hybrid DFT (HSE06) gives an atomically thin sheet of CrBiS$_{4}$ a calculated band gap of 0.00 eV.